First-principles data

Calculations on gold diantimonide (Pnnm) with DFT-r2SCAN yield a unit-cell parameter a of 5.464 Å, a lattice constant b of 6.765 Å, a c lattice constant of 4.308 Å, a mass density of 9.187 g cm⁻³, an avg. NN distance r_NN of 2.780 Å and an average distance from Au to its 6 nearest neighbors of 2.792 Å. In experiments on AuSb2 (aurostibite, Pa-3), the density is 9.91 g/cm³ (calculated from X-ray cell).

With DFT-r2SCAN, we obtain for copper indium telluride (R3m) a unit-cell parameter a of 4.394 Å, a c lattice constant of 21.73 Å, a mass density of 5.944 g cm⁻³ and an avg. NN distance r_NN of 2.645 Å. Experiment gives CuInTe2 (chalcopyrite, I-42d) a density of 6 g/cm³.

Calculations on PtSSe (R-3m) with r2SCAN+D3(BJ) yield a unit-cell parameter a of 3.623 Å, a c lattice constant of 32.05 Å, a mass density of 8.373 g cm⁻³, an avg. NN distance r_NN of 2.436 Å, a minimum distance from S to its nearest neighbors of 2.411 Å and a longest S–X distance (X = first-shell neighbor) of 2.411 Å.

With DFT-r2SCAN, we obtain for Y3GeTe2 (C2/m) a unit-cell parameter a of 7.409 Å, a lattice constant b of 13.10 Å, a c lattice constant of 4.273 Å, a mass density of 5.827 g cm⁻³, an avg. NN distance r_NN of 2.953 Å and an average distance from Te to its 6 nearest neighbors of 3.119 Å.

Calculations on Ti3MoSi2 (Fmm2) (-1% uniaxial strain along [010]) with DFT-r2SCAN yield a unit-cell parameter a of 4.963 Å, a lattice constant b of 8.348 Å, a c lattice constant of 8.666 Å, a mass density of 5.471 g cm⁻³, an avg. NN distance r_NN of 2.551 Å and a minimum distance from Ti to its nearest neighbors of 2.573 Å.

With DFT-r2SCAN, we obtain for Y2CuZnAs2O2 (P-4m2) (+1.6% biaxial strain in the (110) plane) a unit-cell parameter a of 3.875 Å, a c lattice constant of 9.146 Å, a mass density of 5.910 g cm⁻³, an avg. NN distance r_NN of 2.373 Å, a minimum distance from As to its nearest neighbors of 2.511 Å and a longest As–X distance (X = first-shell neighbor) of 2.511 Å.

With DFT-r2SCAN, we obtain for aluminum telluride (Cc) (at 0.5 GPa) a unit-cell parameter a of 7.281 Å, a lattice constant b of 12.77 Å, a c lattice constant of 7.252 Å, a mass density of 4.538 g cm⁻³, an avg. NN distance r_NN of 2.594 Å and a minimum distance from Al to its nearest neighbors of 2.547 Å. Experiment gives Al2Te3 (defect wurtzite) at ambient pressure a density of 4.5 g/cm³.

With DFT-r2SCAN, we obtain for MgMnPt2 (Pmmm) a unit-cell parameter a of 3.516 Å, a lattice constant b of 4.153 Å, a c lattice constant of 4.154 Å, a mass density of 12.85 g cm⁻³, an avg. NN distance r_NN of 2.721 Å and a minimum distance from Mg to its nearest neighbors of 2.721 Å.

With DFT-r2SCAN, we obtain for Sc4Au3In (R-3m) a unit-cell parameter a of 4.840 Å, a c lattice constant of 23.75 Å, a mass density of 9.155 g cm⁻³, an avg. NN distance r_NN of 2.885 Å, a minimum distance from In to its nearest neighbors of 3.015 Å and a longest In–X distance (X = first-shell neighbor) of 3.300 Å.

Calculations on Mg3Cd3Se2Te4 (P3m1) with DFT-r2SCAN yield a unit-cell parameter a of 4.492 Å, a c lattice constant of 21.96 Å, a mass density of 4.665 g cm⁻³, an avg. NN distance r_NN of 2.716 Å, a minimum distance from Te to its nearest neighbors of 2.774 Å and a longest Te–X distance (X = first-shell neighbor) of 2.838 Å.

Calculations on Au2Ag8InSn (Cm) with DFT-PBEsol (remark: doubtful: the k-mesh, or the interpolation on it, may be too coarse) yield a unit-cell parameter a of 6.076 Å, a lattice constant b of 9.441 Å and a c lattice constant of 7.523 Å.

With DFT-r2SCAN, we obtain for CdHg2Se2Te (Cmc21) a unit-cell parameter a of 13.34 Å, a lattice constant b of 7.709 Å, a c lattice constant of 7.303 Å, a mass density of 7.067 g cm⁻³ and an avg. NN distance r_NN of 2.693 Å.

Calculations on TaMoN (P4/nmm) with DFT-r2SCAN yield a unit-cell parameter a of 3.076 Å, a c lattice constant of 7.821 Å, a mass density of 13.06 g cm⁻³ and an avg. NN distance r_NN of 2.194 Å. As measured, it has a = 3.081, c = 7.8 Å (Z phase, filled θ-CuTi type).

Calculations on PtAg3 (Pm-3m) (+1% uniaxial strain along [111]) with DFT-r2SCAN yield a unit-cell parameter a of 4.057 Å, a mass density of 12.90 g cm⁻³, an avg. NN distance r_NN of 2.856 Å, a minimum distance from Pt to its nearest neighbors of 2.856 Å, a longest Pt–X distance (X = first-shell neighbor) of 2.881 Å and a mean lateral strain ε_lat of -0.303 %.

Calculations on Ba2Ca2Au4As3P (Cm) (at 2 GPa) with DFT-r2SCAN yield a unit-cell parameter a of 18.37 Å, a lattice constant b of 4.428 Å, a c lattice constant of 7.673 Å, a mass density of 8.188 g cm⁻³, an avg. NN distance r_NN of 2.773 Å and a minimum distance from Ca to its nearest neighbors of 3.063 Å.

With DFT-r2SCAN, we obtain for In2Al3N5 (R-3m) a unit-cell parameter a of 3.031 Å, a c lattice constant of 37.65 Å, a mass density of 6.331 g cm⁻³ and an avg. NN distance r_NN of 2.114 Å.

With DFT-r2SCAN, we obtain for MoV4 (P-1) a unit-cell parameter a of 3.018 Å, a lattice constant b of 4.990 Å, a c lattice constant of 4.991 Å, a mass density of 7.267 g cm⁻³, an avg. NN distance r_NN of 2.590 Å and an average distance from Mo to its 8 nearest neighbors of 2.598 Å.

Calculations on Mg2AgAlSe4 (I-42m) with DFT-r2SCAN yield a unit-cell parameter a of 5.995 Å, a c lattice constant of 11.34 Å, a mass density of 4.071 g cm⁻³, an avg. NN distance r_NN of 2.473 Å, a minimum distance from Al to its nearest neighbors of 2.393 Å and a longest Al–X distance (X = first-shell neighbor) of 2.393 Å.

Calculations on CsNaSeF6 (P312) (-2% biaxial strain in the (0001) plane) with DFT-r2SCAN yield a unit-cell parameter a of 5.649 Å, a c lattice constant of 6.460 Å, a mass density of 3.245 g cm⁻³, an avg. NN distance r_NN of 2.099 Å, a minimum distance from Cs to its nearest neighbors of 2.995 Å and a longest Cs–X distance (X = first-shell neighbor) of 2.995 Å.

With DFT-PBEsol, we obtain for scandium(III) sulfide (Fddd) a unit-cell parameter a of 7.320 Å, a lattice constant b of 10.28 Å, a c lattice constant of 21.83 Å, a mass density of 3.010 g cm⁻³, an avg. NN distance r_NN of 2.543 Å and an average distance from S to its 4 nearest neighbors of 2.555 Å. Experiment gives Sc2S3 (Fddd) a density of 2.91 g/cm³.

With DFT-r2SCAN, we obtain for BeO (P42/mnm) (+1.5% biaxial strain in the (110) plane) a unit-cell parameter a of 4.621 Å, a c lattice constant of 2.724 Å, a mass density of 2.857 g cm⁻³, an avg. NN distance r_NN of 1.630 Å, a minimum distance from Be to its nearest neighbors of 1.625 Å and a longest Be–X distance (X = first-shell neighbor) of 1.679 Å. Experimentally, unstrained BeO (β, P42/mnm) has a = 4.75, c = 2.74 Å. Experimentally, unstrained BeO (β, tetragonal, P42/mnm) has a density of 2.69 g/cm³ (theoretical density, high-temperature phase).

Calculations on ordered InP0.75Sb0.25 (Pmm2) with DFT-HSE06 yield a unit-cell parameter a of 4.283 Å, a lattice constant b of 8.582 Å, a c lattice constant of 6.046 Å, a mass density of 5.036 g cm⁻³, an avg. NN distance r_NN of 2.591 Å and an average distance from In to its 4 nearest neighbors of 2.626 Å.

With DFT-HSE06, we obtain for CsKAgSb (P21/m) (-2.4% biaxial strain in the (001) plane) a unit-cell parameter a of 6.440 Å, a lattice constant b of 6.336 Å, a c lattice constant of 7.766 Å, a mass density of 4.378 g cm⁻³, an avg. NN distance r_NN of 3.202 Å and a minimum distance from Cs to its nearest neighbors of 3.787 Å.

With DFT-r2SCAN, we obtain for TaNO (I41md) (-1.5% biaxial strain in the (001) plane) a unit-cell parameter a of 3.855 Å, a c lattice constant of 10.53 Å, a mass density of 8.954 g cm⁻³, an avg. NN distance r_NN of 1.952 Å, a minimum distance from O to its nearest neighbors of 1.947 Å and a longest O–X distance (X = first-shell neighbor) of 1.947 Å.

Calculations on TaRu3Zn2 (P4/mmm) with DFT-r2SCAN yield a unit-cell parameter a of 3.107 Å, a c lattice constant of 8.805 Å, a mass density of 12.02 g cm⁻³, an avg. NN distance r_NN of 2.630 Å and an average distance from Zn to its 14 nearest neighbors of 2.803 Å.

Calculations on SrLaAgSeTe2 (Cmcm) with DFT-HSE06 yield a unit-cell parameter a of 4.496 Å, a lattice constant b of 14.66 Å, a c lattice constant of 11.23 Å, a mass density of 5.999 g cm⁻³ and an avg. NN distance r_NN of 2.881 Å.

Calculations on ordered Sn0.25Si0.25Ge0.5 (Pmm2) (-2.4% uniaxial strain along [100]) with DFT-r2SCAN yield a unit-cell parameter a of 4.016 Å, a lattice constant b of 4.144 Å, a c lattice constant of 5.910 Å, a mass density of 4.931 g cm⁻³, an avg. NN distance r_NN of 2.479 Å and a minimum distance from Si to its nearest neighbors of 2.426 Å.

With DFT-r2SCAN, we obtain for ordered Si0.5Sn0.5 (Iba2) a unit-cell parameter a of 7.328 Å, a lattice constant b of 7.335 Å, a c lattice constant of 7.349 Å, a mass density of 4.937 g cm⁻³ and an avg. NN distance r_NN of 2.486 Å.

Calculations on Rb5ClI4 (Immm) with DFT-r2SCAN yield a unit-cell parameter a of 5.093 Å, a lattice constant b of 7.287 Å, a c lattice constant of 25.70 Å, a mass density of 3.379 g cm⁻³ and an avg. NN distance r_NN of 3.564 Å.

Calculations on Zn2SnGeP4 (I-4) with DFT-r2SCAN yield a unit-cell parameter a of 5.548 Å, a c lattice constant of 11.04 Å, a mass density of 4.360 g cm⁻³ and an avg. NN distance r_NN of 2.372 Å.

With DFT-r2SCAN, we obtain for SnSi2 (P3m1) (+3.6% biaxial strain in the (0001) plane) a unit-cell parameter a of 4.264 Å, a c lattice constant of 9.965 Å, a mass density of 3.702 g cm⁻³, an avg. NN distance r_NN of 2.511 Å, a minimum distance from Sn to its nearest neighbors of 2.603 Å and a longest Sn–X distance (X = first-shell neighbor) of 2.615 Å.

Calculations on Ni4Au (C2/m) with DFT-r2SCAN yield a unit-cell parameter a of 4.539 Å, a lattice constant b of 2.618 Å, a c lattice constant of 10.43 Å, a mass density of 11.69 g cm⁻³, an avg. NN distance r_NN of 2.470 Å and an average distance from Au to its 12 nearest neighbors of 2.681 Å.